compound	space group	case	method	result	expt.
W$_{3}$MoS$_{8}$	Imm2, no. 44	-	r²SCAN+D3(BJ)	maximum first-shell bond length around tungsten 2.405 Å	-
Cr2GaC MAX phase	P63/mmc	-3% biaxial strain in the (0001) plane	r2SCAN	lattice parameter along the a axis 2.769 Å; cell parameter along the c axis 12.69 Å; density ρ 7.321 g/cm^3; avg. NN distance r$_{NN}$ 2.110 Å; shortest C–X distance (X in the first shell) 1.942 Å; maximum first-shell bond length around carbon 1.942 Å	unstrained Cr2GaC (MAX phase, P63/mmc): a = 2.88, c = 12.61 Å; unstrained Cr2GaC (P63/mmc): density 6.81 g/cm³ (theoretical density from lattice parameters)
Mg$_{4}$La$_{4}$BiSb$_{3}$O$_{2}$	Amm2, no. 38	-	HSE06	computed energy band gap 0.00 eV	-
Fe4CoGa5	P4/mmm	+1% biaxial strain in the (001) plane	PBEsol+DMFT	maximum long-time d-shell magnetic moment in the paramagnetic phase 0.744 μB; largest instantaneous d-shell magnetic moment 1.829 μB; mass enhancement m*/m 1.829	-
Hf2Ir3Ni3	Pmmm	-	PBEsol	E$_{form}$ -0.66 eV/atom	-
Ge$_{2}$SeTe	-	2D sheet	rMS-RPBEl	VBM depth below vacuum 4.15 eV	-
Ga4PAs3	Amm2	-	r2SCAN	volume 22.1 Å3/atom	-
Ge$_{6}$S$_{3}$Se$_{2}$Te	Cm, no. 8	+2.4% (001) biaxial strain	HSE06	computed energy band gap 0.47 eV	-